Simulation summary

Within DFT (r2SCAN), the B–F complex (BSi–FO) in sinoite (Si2N2O) (remark: B_Si–F_O(-2) is lower with its parts further apart; the host may rearrange around B_Si–F_O(-2)) is found to have a pairing energy for B_{Si}^1- + F_{O}^1- ⇌ (B_{Si}-F_{O})^2- (isolated defects minus complex) of -1.59 eV.